Calculated properties

[MACE-MPA-0 (machine-learned potential)] Ta3Nb2VC3 (space group P3m1), Hf substituting for Nb (site 1 of 2), 1 in 8: ΔE_sub = -0.2 eV
[DFT-LDA] BiInNi3 (space group No. 187), cadmium atom occupying an indium lattice site, sublattice concentration 1/6 (remark: doubtful: it includes the strain energy of another functional's geometry): ΔE_sub = 0.6 eV
[SevenNet-l3i5 (machine-learned potential)] Cs2BaHfS4 (space group P-3m1), Sc substituting for Ba, 1 in 4: ΔE_sub = -2.0 eV
[PET-OMat-S (machine-learned potential)] Ga8As7Sb (space group Cm), In substituting for Ga (site 4 of 8), 1 in 24: ΔE_sub = 0.3 eV